MoNiB₂ in Pnma, neutral Ni_Mo center, supercell of 32 atoms
functional: HSE03
average DOS within approximately ±0.4 eV of the Fermi level: 0.256 states/eV per atom

(100) Ti₄Co surface in I4/m, 7.0 Å thick film
functional: PBEsol
calculated electronic band gap: 0.00 eV

Co2N in Pnnm
functional: r2SCAN
remark: doubtful: it includes the strain energy of another functional's geometry
formation enthalpy: 0.23 eV atom⁻¹

GaAl4As2Sb3 in R3m, Se substituting for Sb (next to 3 Al and 1 Ga), 1 in 12
functional: SCAN
calculated largest eigenvalue gap in the neighborhood of the Fermi level: 0.628 eV
calculated gap between the highest occupied and lowest unoccupied levels: 0.000 eV

(010) NbPd₂ surface in Immm, 5.9 Å thick film
functional: r2SCAN
calculated electronic band gap: 0.00 eV

In2Al3BAs6 in Cm, Ga substituting for In (site 2 of 2), 1 in 6
functional: HSE06
calculated largest eigenvalue gap in the neighborhood of the Fermi level: 1.157 eV
calculated gap between the highest occupied and lowest unoccupied levels: 1.157 eV

Zr₄InN₂ in Cmcm, neutral Va_Zr center (3-fold site), pure-element reservoirs, 28-atom supercell
functional: HSE06
remark: doubtful: it includes the strain energy of another functional's geometry
defect formation enthalpy ΔH_f: 2.33 eV

CoNiCu2 in R3m, (11-20) surface, 7.4 Å film
functional: LDA
electron work function: 4.35 eV